First-principles data

The reaction [C4H9S]* + AlEt3 → Et* + [C4H9S]AlEt2 (AlEt3 = triethylaluminium) at a full inhibitor layer of butanethiol (bound by BuSH → C4H9S* + ½ H2; 5.7 per nm²) on bare (0001) face of ruthenium (1.57 nm² cell) was studied in rev-vdW-DF2//r2SCAN+rVV10 (remark: not checked against measurements; from a constrained structure, not a true saddle), where its apparent activation energy relative to the separated reactants equals 3.12 eV and its transition-state energy relative to the adsorbed state equals 3.60 eV.
The reaction MoO2Cl2 → MoO2Cl2* (between the inhibitors) at a full inhibitor layer of isopropanol (bound by iPrOH → C3H7O* + ½ H2; 5.0 per nm²), less one molecule per cell, on pristine (100) surface of TiN (1.78 nm² cell) was studied in r2SCAN+rVV10 (remark: not checked against measurements; a lower path may exist; the top may be a constrained point on the way into the layer), where its apparent activation energy relative to the separated reactants equals -0.88 eV and its transition-state energy relative to the adsorbed state equals 1.14 eV.
The reaction N-H* + MoCl5 → N-MoCl4* + HCl on (001)-oriented monoclinic HfO2 with an aminated surface of 3.8 NH2 bridges and 3.8 OH bridges per nm² (1.06 nm² cell) was studied in r2SCAN+rVV10 (remark: this method missed its lab check on barriers; other bonds change too; the slab has a lower form), where its apparent activation energy relative to the separated reactants equals -1.04 eV.
Within optB88-vdW//r2SCAN+rVV10, the reaction Mo(CO)6 → Mo(CO)5* + CO* at a full inhibitor layer of acetic acid (bound by AcOH → C2H3O* + O* + ½ H2; 3.9 per nm²) on bare (110) face of molybdenum (1.54 nm² cell) (remark: not checked against measurements; from a constrained structure, not a true saddle; other bonds change too) is found to have an apparent activation energy relative to the separated reactants of 0.74 eV, a transition-state energy relative to the adsorbed state of 1.43 eV and an increase in TS energy caused by the inhibitor, relative to the uninhibited surface, each at its best site of 5.06 eV.